Computed values

According to GW (G₀W₀@PBE), CsRbHCl (R3m) (+1.6% biaxial strain in the (0001) plane) has a calculated lowest direct band-gap energy E_dir of 5.726 eV.
According to GGA-PBEsol, BaCaBeSb2 (Cmc21) (-1.6% biaxial strain in the (100) plane) has a minimum optical phonon frequency ω_min at the Γ point (imaginary modes negative) of 54.18 cm⁻¹.
According to PBEsol+D3(BJ), normal spinel Mg2SnO4 (Fd-3m) has a formation energy per atom of -2.39 eV per atom.
According to r2SCAN meta-GGA, Si3C (R3m) (at 2.5 GPa) (remark: doubtful: the k-mesh, or the interpolation on it, may be too coarse) has a mean atomic volume of 14.4 Å³/atom.
At the GGA-PBEsol level, Pt5AlP (P4/mmm) shows a room-temperature resistivity of 19.6 μΩ·cm.
At the r2SCAN meta-GGA level, CsCl-type KH (Pm-3m) (-2.4% biaxial strain in the (001) plane) shows a calculated density of 1.839 g/cm3, an average nearest-neighbor distance of 2.866 Å, a shortest H–neighbor distance in the first coordination shell of 2.866 Å, a longest H bond length in the first coordination shell of 2.866 Å and an out-of-plane strain normal to (001) of -0.248 %. In the lab, unstrained KH (B1, Fm-3m) shows a density of 1.43 g/cm³.
At the PET-OMAD-S (machine-learned potential) level, Li2GeMoN4 (I-4) (-1% biaxial strain in the (001) plane) shows an energy difference ΔE with respect to the unstrained lattice of 0.814 meV atom⁻¹ and an average in-plane stress (tensile positive) of -1.096 GPa.
At the MACE-MPA-0 (machine-learned potential) level, BaSrPtCl (P21/m) shows a formation energy per atom of -1.41 eV per atom.
At the r2SCAN meta-GGA level, PrInSe2 (Amm2) shows a formation energy per atom of -1.62 eV per atom.
At the r2SCAN meta-GGA level, Sr2H3F (Pn-3m) shows a longitudinal sound speed in the polycrystalline material of 5.077 km s⁻¹, a transverse wave speed cT in a polycrystalline solid of 2.990 km s⁻¹ and an elastic-constant Debye temperature TD of 387.4 K.
At the GGA-PBEsol level, CaSnSSe (Pmm2) shows a minimum optical phonon frequency ω_min at the Γ point (imaginary modes negative) of 35.99 cm⁻¹.
According to PET-MAD-S 1.6 (machine-learned potential), AuGaS2 (I-42d) has a formation energy per atom of -0.46 eV per atom.
At the HSEsol level, Hf3Co6Al2In (Immm) (remark: doubtful) shows a mean atomic volume of 14.6 Å³/atom.
At the r2SCAN meta-GGA level, InB3N4 (P-43m) (at 3 GPa) shows a mean atomic volume of 8.0 Å³/atom.
At the r²SCAN+D3(BJ) level, α-O (C2/m) (remark: without LO-TO splitting) shows an ω_max(Γ) of 1641 cm⁻¹.
At the PBEsol+D3(BJ) level, Ba2CdH6 (Fm-3m) shows a minimum optical phonon frequency ω_min at the Γ point (imaginary modes negative) of 107.6 cm⁻¹, a direction-averaged optical dielectric constant of 6.375, a zero-frequency electronic refractive index (directional average) of 2.525 and a double refraction (ne − no) of 0.000.